Simulation summary

## LaInGeN2O2 (space group P3m1)
MACE-MPA-0 (machine-learned potential) results
ΔH_f: -1.1 eV per atom

## La2Co4GeSb3 (space group P-4m2)
SevenNet-0 (machine-learned potential) results
ΔH_f: -0.6 eV per atom

## V3S2Te4 (space group P3m1)
LDA results
remark: doubtful: it includes the strain energy of another functional's geometry
ΔH_f: -0.5 eV per atom

## MnCo2Zn (space group Fm-3m)
OFR2 results
ΔH_f: 0.0 eV per atom

## Mo3WTe2S2Se4 (space group Pm)
LDA results
remark: doubtful: it includes the strain energy of another functional's geometry
ΔH_f: -0.7 eV per atom

## C17Fe5PtO16 (space group P-1)
r2SCAN+rVV10 results
ΔH_f: -0.6 eV per atom

## Hf2RuGe2 (space group P4/mbm)
r2SCAN+SOC results
ΔH_f: -0.7 eV per atom

## BaCaTi2O6 (space group Amm2)
r2SCAN results
ΔH_f: -3.4 eV per atom